Cs2KRbPt2C4 [#8]
functional: N12
formation energy: 0.0 eV/atom

Zr2RuAl3 [#166]
functional: LAK
formation energy: -0.7 eV/atom

In3GaP2Sb2 [#8]
functional: r2SCAN
formation energy: -0.3 eV/atom

SnSiGe2 [#31]
functional: r2SCAN
formation energy: 0.1 eV/atom

RbLi5H4At2 [#21]
functional: r2SCAN
formation energy: -0.6 eV/atom

WMoCuPt [#47]
functional: PBEsol
formation energy: 0.0 eV/atom

ScCu2 [P6/mmm]
functional: PBEsol
formation energy: -0.2 eV/atom

La3Y3Zn3AlGa2 [#44]
functional: r2SCAN+SOC
formation energy: -0.5 eV/atom

Sr2Al3Ge [#25]
functional: AM05
formation energy: -0.3 eV/atom

Hf2ScN [#194]
functional: r2SCAN
formation energy: -1.0 eV/atom

Sc2NiZn3 [R-3m]
functional: LDA
formation energy: -0.4 eV/atom

LiAuMoSe4 [#82]
functional: LDA
formation energy: -0.3 eV/atom

LaY2In [#25]
functional: HSE06
remark: doubtful: it includes the strain energy of another functional's geometry
formation energy: -0.3 eV/atom

BaRh2Cd [#166]
functional: PET-OMat-S (machine-learned potential)
formation energy: -0.1 eV/atom

InPbSb2 [#166]
functional: LDA
remark: doubtful: it includes the strain energy of another functional's geometry
formation energy: 0.0 eV/atom

ZrWSe4 [P2/m]
functional: LDA
formation energy: -0.8 eV/atom

NaYRuH6 [#216]
functional: r2SCAN+SOC
formation energy: -0.6 eV/atom

Nb4C3 [#12]
functional: PET-MAD-S 1.6 (machine-learned potential)
formation energy: -0.7 eV/atom

ZrTi3Au4 [#99]
functional: r2SCAN
formation energy: -0.5 eV/atom

LiPS [P21/m]
functional: r2SCAN+rVV10
formation energy: -0.8 eV/atom

Sr2LaTaO6 [#12]
functional: LDA
remark: doubtful: it includes the strain energy of another functional's geometry
formation energy: -3.4 eV/atom

Ta6CuSn [Pm-3]
functional: r2SCAN
formation energy: 0.1 eV/atom

NbIrSi2 [Pmc21]
functional: r2SCAN
formation energy: -0.4 eV/atom

TaRhNiMn [I-4m2]
functional: r2SCAN
remark: not the ground state
formation energy: -0.4 eV/atom

Cr6AlSi [#123]
functional: r2SCAN+rVV10
remark: doubtful
formation energy: -0.1 eV/atom

Ga4P2AsSb [P3m1]
functional: r2SCAN
formation energy: -0.4 eV/atom

ZrInAl2 [#123]
functional: LAK
formation energy: -0.3 eV/atom

Hf2VAu [#123]
functional: HSE06
remark: doubtful: it includes the strain energy of another functional's geometry
formation energy: -0.2 eV/atom

CsRbThSrS4 [#10]
functional: r2SCAN+SOC
formation energy: -2.1 eV/atom

MgCdCu2 [#225]
functional: r2SCAN
formation energy: 0.0 eV/atom

Hf3Co6Al2In [#71]
functional: r2SCAN
formation energy: -0.5 eV/atom

Sc6Sb2PS3 [#12]
functional: PBEsol
formation energy: -1.6 eV/atom